DFT results

RPBE//rev-vdW-DF2 gives BH(a) → B(a) + H(a) on the Mo(110) surface predosed with fluorine to a coverage of 10.7 atoms/nm² (in-plane cell area 1.12 nm²) (remark: not checked against measurements; the layer rearranges into a higher form than its reference, and a lower one may exist; the layer has a lower arrangement that the search missed) a ΔrE for separately adsorbed species of 0.21 eV. rev-vdW-DF2//r²SCAN+rVV10 predicts that the reaction MoO2Cl2 → MoO2Cl* + Cl* at a full inhibitor layer of bis(dimethylamino)dimethylsilane (bound by SiMe2(NMe2)2 → SiC6H17N2* + ½ H2; 1.9 per nm²), less one molecule per cell, on bare Ru(0001) (1.57 nm² cell) (remark: not checked against measurements) has a ΔE, separated reactants → adsorbed products of -3.74 eV. optB88-vdW//rev-vdW-DF2 predicts that the elementary step cyclo[CH(O)CHCHCHCH]* → cyclo[CCHCH(O)CHCH]* + H* on the W(110) surface (remark: not checked against measurements) has a ΔrE for separately adsorbed species of -0.15 eV. optB88-vdW//rev-vdW-DF2 predicts that CHCH(O)CHC(ads) → CCHCH(C)O(ads) + H(ads) on the Ir(111) surface (remark: not checked against measurements) has a ΔrE for separately adsorbed species of 0.09 eV. r²SCAN+rVV10 gives the reaction [CH3O3S]* + Hf(NMe2)4 → NMe2* + [CH3O3S]Hf(NMe2)3 (Hf(NMe2)4 = tetrakis(dimethylamido)hafnium) at a full inhibitor layer of methanesulfonic acid (bound by MeSO3H + OH* → CH3SO3* + H2O; 3.4 per nm²), less one molecule per cell, on a-SiO₂ with an OH site density of 4.1 sites/nm² (A = 1.45 nm² per cell) (remark: not checked against measurements; one patch of a glass that a learned potential made; the slab has a lower form) a ΔE, separated reactants → adsorbed products of -1.28 eV. rev-vdW-DF2 predicts that the surface reaction SiI* + H* → HI* + Si* on the Ni/Si-terminated NiSi(111) surface (remark: not checked against measurements) has a ΔrE for separately adsorbed species of 1.52 eV. r²SCAN+rVV10 predicts that the etch step (*Si)2(*SiF)Si• + F2(g) → (*Si)2(*SiF)SiF + F(g) (the dangling bond taking F from F2) on (2×1)-reconstructed Si(100) carrying one F on every dimer atom (surface area of 1.18 nm² per cell) (remark: not checked against measurements; other bonds change too) has a ΔEr from isolated reactants to desorbed products of -4.04 eV.